First-principles data

(111)-oriented Heusler Pd2HfAl surface [Fm-3m], outermost layer Pd, subsurface Hf by r²SCAN => WF 4.19 eV
lanthanum pyrosilicate [P1], one lanthanum and one silicon atom with their lattice sites swapped, charge: 0 by r²SCAN (remark: ends as another defect, in which an exchanged atom lies far from the site that it was given) => site-exchange energy for two neighboring atoms 3.82 eV
delafossite copper(I) gallium oxide [R-3m], migration of the Cu vacancy, ion charge: 1, path: the easiest by r2SCAN on a learned potential's paths => migration barrier 0.98 eV
Cd2TeSe [I-42d], Te_Cd center, in the growth environment that most promotes this defect by r2SCAN+rVV10 with HSE06 band edges => ΔHf (EF = E_VBM + Eg/2) 1.59 eV
(10-14)-oriented KTlO2 surface [R-3m], outermost layer O, subsurface KTl, from the bulk band edges by r²SCAN => E_vac − E_VBM 4.74 eV
(100)-oriented RhIn3 surface [P4_2/mnm], outermost layer 2 In, subsurface RhIn2 and, on the other side, outermost layer RhIn2, subsurface RhIn2 by r²SCAN => mean E_surf 0.97 J/m2, average isotropic surface stress (positive = tensile) 1.2 N/m
(100)-oriented lacunar spinel GaV4Se8 surface [F-43m], outermost layer 4 Se, subsurface 2 V by r²SCAN => direction-averaged surface stress (tensile positive) 0.1 N/m
monoclinic ZrO2 [P21/c], Hf on Zr's site next to Mg on Zr's site by PBE0 (remark: the host may rearrange around Hf_Zr–Mg_Zr(+1)) => transition level ε(+1/0) measured from the VBM 1.05 eV
RuAsTe [P2_1/c], F_Te center, in the growth environment that most promotes this defect by r2SCAN with HSE06 band edges (remark: further charges may be stable) => formation energy (charge +1, Fermi level at VBM) 0.96 eV, formation energy (charge 0, Fermi level at VBM) 2.31 eV, formation energy (charge -1, Fermi level at VBM) 3.76 eV
AlN [Fm-3m], Si on N's site by r2SCAN with HSE06 band edges (remark: further charges may be stable) => ZPL of the conduction-band-to-defect transition (initial charge state 0) 3.60 eV, relaxation energy for electron capture in charge state 0 0.80 eV, mean energy of the phonons coupled to electron capture by a center of charge 0 85 meV, Huang–Rhys factor (lower bound) for electron capture in the 0 charge state 9.4, classical ΔEb for nonradiative electron capture at charge 0 2.45 eV, photoluminescence peak energy for radiative recombination of a conduction-band electron with the defect in charge state 0 2.80 eV
Ga4AlSb5 [R3m], Sb_i center, in the growth environment that most promotes this defect by r2SCAN+rVV10 with HSE06 band edges => ΔHf (EF = E_VBM + Eg/2) 3.16 eV
monoclinic hafnium(IV) oxide, Ba_Hf-W_Hf by HSE06 => transition level ε(+1/0) measured from the VBM 1.02 eV, transition level ε(+1/0) measured down from the CBM 4.66 eV, transition level ε(0/-1) measured from the VBM 3.42 eV, transition level ε(0/-1) measured down from the CBM 2.27 eV, transition level ε(-1/-2) measured from the VBM 4.04 eV, transition level ε(-1/-2) measured down from the CBM 1.65 eV
dibarium trisilicate [P2_1], Va_O^{0} center, 2a site (0.5, 0.36, 0.71), O-rich conditions by r²SCAN => energy of formation 5.47 eV
BeS0.108Se0.892 [F-43m], random alloy by HSE06 => computed Eg (with SOC) 3.38 eV, computed bandgap bowing coefficient b 0.43 eV
BiTeI [P21/m], Mn on Bi's site by r2SCAN+rVV10 with HSE06 band edges => transition level ε(0/-1) measured from the VBM 0.56 eV, transition level ε(0/-1) measured down from the CBM 1.17 eV
(110)-oriented yttrium dodecaboride surface [Fm-3m], outermost layer 5 B, subsurface 5 B and, on the other side, outermost layer YB2, subsurface 5 B by r²SCAN => mean E_surf 2.98 J/m2, average isotropic surface stress (positive = tensile) 1.9 N/m
(101)-oriented AgPdGaO4 surface [Imma], outermost layer half a plane of Ga, subsurface Ag, from the bulk band edges by r²SCAN => E_vac − E_VBM 5.37 eV
(10-11)-oriented NaErSe2 surface [R-3m], outermost layer half a plane of Na, subsurface Se, from the bulk band edges by r²SCAN (remark: 4f levels left out) => CBM depth below vacuum 2.91 eV
Mg2CdS3 [Fdd2], S on Cd's site by r2SCAN with HSE06 band edges => number of unpaired electrons (q = +2) 0.00, number of unpaired electrons (q = +1) 1, number of unpaired electrons (q = 0) 0.00, number of unpaired electrons (q = -1) 1, number of unpaired electrons (q = -2) 0.00
calcite-type ScBO3 [R-3c], (10-17) surface, ending in half a plane of ScO2 over BO by r²SCAN => ESS − EV (filled surface states) 0.79 eV, unoccupied surface-state depth (Ec − Ess) 0.72 eV, direction-averaged surface stress (tensile positive) -0.9 N/m
(0001)-oriented HfMoP surface [P-62m], outermost layer Hf3P, subsurface Mo3P2 by r²SCAN => WF 3.97 eV
(010)-oriented Ag3AuF12 surface [P-1], outermost layer half a plane of F, subsurface 2 F and F by r²SCAN (remark: The work function lies outside the usual range, so it may be wrong) => WF 9.35 eV
Si2(CN2)N2 [Aea2], Cu_i center by r2SCAN with HSE06 band edges (remark: further charges may be stable) => transition level ε(+2/+1) measured from the VBM 0.50 eV, transition level ε(+2/+1) measured down from the CBM 5.27 eV, transition level ε(+1/-1) measured from the VBM 3.62 eV, transition level ε(+1/-1) measured down from the CBM 2.15 eV, transition level ε(-1/-3) measured from the VBM 5.00 eV, transition level ε(-1/-3) measured down from the CBM 0.77 eV
Te2SO7 [Pmn2_1], Va_Te center, in the growth environment that most promotes this defect by r2SCAN+rVV10 with HSE06 band edges (remark: From another starting structure this defect rearranged the whole cell, so a lower form exists, its energies are upper limits, and its levels may be wrong) => ΔHf (EF = E_VBM + Eg/2) 2.22 eV
MgTa2O6 [P42/mnm], O vacancy, site 8j at 0.3 0.3 0.32 by r2SCAN with HSE06 band edges (remark: further charges may be stable) => zero-phonon line for hole capture in charge state +1 3.60 eV, reorganization energy for hole capture by the q = +1 defect 1.05 eV, average phonon energy for hole capture in charge state +1 69 meV, lower-bound estimate of the Huang–Rhys parameter S for hole trapping in charge state +1 15.1, classical activation energy for non-radiative capture of a hole by the defect with charge +1 1.55 eV, vertical emission energy for radiative hole capture by the +1 state 2.55 eV
(10-10)-oriented BiAlIrO6 surface [P-31c], outermost layer half a plane of Bi2O4, subsurface AlIr by r²SCAN => magnetization integrated within the sphere around each topmost Ir atom 0.24 μ_B
SrCa2O3 [P-3m1], (21-32) surface, ending in SrCa2O3 over SrCa2O3 by r²SCAN => surface energy per unit area 1.10 J/m2
(0001)-oriented Zr5Sn2C3 surface [R-3m], outermost layer Sn, subsurface Zr and C by r²SCAN => WF 5.15 eV
(110)-oriented Y5Pd2In4 surface [Pbam], outermost layer In, subsurface Y by r²SCAN => WF 3.34 eV
LaTa3O9 [Pnma], F_O center, 4c (0.44, 0.25, 0.52) by r2SCAN with HSE06 band edges (remark: further charges may be stable) => number of unpaired electrons (q = +1) 0.00, number of unpaired electrons (q = 0) 1
bixbyite yttrium sesquioxide, Si_Y-Va_Y by HSE06 (remark: the host may rearrange around Si_Y–v_Y(-4); Si_Y–v_Y(-4) may not be converged) => transition level ε(-2/-4) measured from the VBM 5.29 eV, transition level ε(-2/-4) measured down from the CBM 0.37 eV
diyttrium trisulfide [Pnma], Y_i center, in the growth environment that most promotes this defect by r2SCAN with HSE06 band edges (remark: further charges may be stable) => formation energy (charge +3, Fermi level at VBM) -0.73 eV, formation energy (charge +2, Fermi level at VBM) 0.52 eV, formation energy (charge +1, Fermi level at VBM) 1.89 eV, formation energy (charge 0, Fermi level at VBM) 3.32 eV